Task: estimate the PBEsol result for Li₃Mg (Fm3̄m).
Answer: electronic DOS in a window of about ±0.4 eV centered on the Fermi energy 0.496 states/eV per atom, G_H 6.75 GPa, VRH-averaged elastic modulus E 18.12 GPa, enthalpy of mixing ΔH_mix with respect to pure Im3̄m lithium and Im3̄m magnesium -31.73 meV/atom and isotropic Poisson ratio (VRH) 0.343

Q: What does PBEsol give for a Cl_Te center (site 3 of 4) in Hg₅STe₄ (R3m) (Cl doping level: 8.33%) (remark: doubtful)?
A: The electronic DOS in a window of about ±0.4 eV centered on the Fermi energy is 0.093 states/eV per atom.

Q: What does optB88-vdW give for NbSiC₂ (R3m)?
A: The electronic DOS in a window of about ±0.4 eV centered on the Fermi energy is 0.418 states/eV per atom.

Task: estimate the PBEsol result for a Hf_Ti center in Ti₂CN (P3̄m1) (Hf doping level: 12.5%).
Answer: electronic DOS in a window of about ±0.4 eV centered on the Fermi energy 0.408 states/eV per atom

Q: What does LDA (VWN) give for a Nb_Ta⁰ center (site 2 of 2) in TaNbN₂ (Pmm2) (supercell of 24 atoms)?
A: The electronic DOS in a window of about ±0.4 eV centered on the Fermi energy is 0.104 states/eV per atom.

Task: estimate the PBEsol result for an Al_Zn center (site 3 of 3) in CoZn₃O₄ (Pm) (site fraction 1/12) (remark: doubtful).
Answer: electronic DOS in a window of about ±0.4 eV centered on the Fermi energy 0.164 states/eV per atom

Task: estimate the RPBE result for a Ga_Cd center in LiCd (P6̄m2) (site fraction 1/18).
Answer: electronic DOS in a window of about ±0.4 eV centered on the Fermi energy 0.383 states/eV per atom

Task: estimate the rVV10 result for ZrMoTe₄ (P2₁/m).
Answer: electronic DOS in a window of about ±0.4 eV centered on the Fermi energy 0.451 states/eV per atom

Task: estimate the PBEsol result for a S_N center (next to 6 Zr) in HfZr₃N₄ (Pm3̄m) (site fraction 1/32).
Answer: electronic DOS in a window of about ±0.4 eV centered on the Fermi energy 0.316 states/eV per atom

Task: estimate the PBEsol result for PtPdGe₂ (P2₁).
Answer: electronic DOS in a window of about ±0.4 eV centered on the Fermi energy 0.327 states/eV per atom

Task: estimate the PBE result for Zn substituting for Si in CaGeSi (Cm) (1 in 12) (remark: doubtful: the average over energy may be far from the value at the Fermi level itself, and can even change the other way).
Answer: electronic DOS in a window of about ±0.4 eV centered on the Fermi energy 0.195 states/eV per atom

Q: What does rSCAN give for TiW₂NbO₈ (Pmmm)?
A: The electronic DOS in a window of about ±0.4 eV centered on the Fermi energy is 0.478 states/eV per atom.

Task: estimate the LAK result for a V_Si⁰ center (site 4 of 5) in Si₅C (C2/m) (supercell of 24 atoms).
Answer: electronic DOS in a window of about ±0.4 eV centered on the Fermi energy 0.138 states/eV per atom

Task: estimate the optB88-vdW result for a Sc_Zr center (site 1 of 2) in Hf₃Zr₂S₅Te₅ (P3m1) (Sc doping level: 16.7%).
Answer: electronic DOS in a window of about ±0.4 eV centered on the Fermi energy 0.222 states/eV per atom

Task: estimate the RPBE result for NbSi₂ (P3₂12).
Answer: electronic DOS in a window of about ±0.4 eV centered on the Fermi energy 0.318 states/eV per atom

Task: estimate the r2SCAN result for a Pb_Cu center in InCu₃O₂ (R3̄m) (Pb doping level: 8.33%).
Answer: electronic DOS in a window of about ±0.4 eV centered on the Fermi energy 0.172 states/eV per atom

Q: What does LDA give for LuNi₂B₂C (Fmmm)?
A: The electronic DOS in a window of about ±0.4 eV centered on the Fermi energy is 0.381 states/eV per atom.

Q: What does LDA give for S substituting for C in Zr3CN (R3c) (25% S)?
A: The electronic DOS in a window of about ±0.4 eV centered on the Fermi energy is 0.553 states/eV per atom.

Q: What does PBE give for a V_Pt⁰ center in SrPtAs (P6₃/mmc) (supercell of 24 atoms) (remark: doubtful)?
A: The electronic DOS in a window of about ±0.4 eV centered on the Fermi energy is 0.544 states/eV per atom.

Task: estimate the LAK result for Ti2HfCN2 (P-3m1).
Answer: electronic DOS in a window of about ±0.4 eV centered on the Fermi energy 0.310 states/eV per atom

Task: estimate the PBEsol result for a W_Mo center in A15 Mo₃Si (Pm3̄n) (W doping level: 8.33%).
Answer: electronic DOS in a window of about ±0.4 eV centered on the Fermi energy 0.468 states/eV per atom

Q: What does PBE give for Bi₄P₄Te₃S₃ (P2/m)?
A: The electronic DOS in a window of about ±0.4 eV centered on the Fermi energy is 0.401 states/eV per atom.

Task: estimate the PBEsol result for B substituting for C in Hf2CH (R-3m) (1 in 7).
Answer: electronic DOS in a window of about ±0.4 eV centered on the Fermi energy 0.452 states/eV per atom

Task: estimate the PBEsol result for a C_N center in Al₂NP (R3̄m) (site fraction 1/7) (remark: doubtful).
Answer: electronic DOS in a window of about ±0.4 eV centered on the Fermi energy 0.178 states/eV per atom

Task: estimate the PBEsol result for a B_C center (site 1 of 2) in Zr₅Al₂C₃ (R3̄m) (site fraction 1/9) (remark: doubtful: it relaxed to a cell whose proportions differ from the given one's by over 8%).
Answer: electronic DOS in a window of about ±0.4 eV centered on the Fermi energy 0.400 states/eV per atom

Task: estimate the RPBE result for K₆CSe (C2/m) (remark: doubtful: it relaxed to a cell whose proportions differ from the given one's by over 8%).
Answer: electronic DOS in a window of about ±0.4 eV centered on the Fermi energy 0.561 states/eV per atom

Task: estimate the PBE result for NiSi₂ (Fm3̄m).
Answer: electronic DOS in a window of about ±0.4 eV centered on the Fermi energy 0.295 states/eV per atom

Task: estimate the SCAN result for LaCo₃NiZn (P6̄m2).
Answer: electronic DOS in a window of about ±0.4 eV centered on the Fermi energy 0.626 states/eV per atom, spin polarization near the Fermi level -36.50 % and max. atomic spin moment m_s 1.550 μB

Task: estimate the PBE result for post-perovskite CaIrO₃.
Answer: electronic DOS in a window of about ±0.4 eV centered on the Fermi energy 0.478 states/eV per atom, spin polarization near the Fermi level -15.34 % and max. atomic spin moment m_s 0.405 μB

Q: What does PBE give for a Br_Se center (next to 3 Pt) in HfPtSe₄ (P3̄m1) (site fraction 1/16) (remark: doubtful)?
A: The electronic DOS in a window of about ±0.4 eV centered on the Fermi energy is 0.215 states/eV per atom.

Task: estimate the optB88-vdW result for a B_N center (site 3 of 4) in Zr₈CN₇ (C2/m) (B doping level: 7.14%).
Answer: electronic DOS in a window of about ±0.4 eV centered on the Fermi energy 0.307 states/eV per atom

Q: What does PBEsol give for a neutral Mg vacancy in MgAlB4 (Immm) (24-atom cell)?
A: The electronic DOS in a window of about ±0.4 eV centered on the Fermi energy is 0.201 states/eV per atom.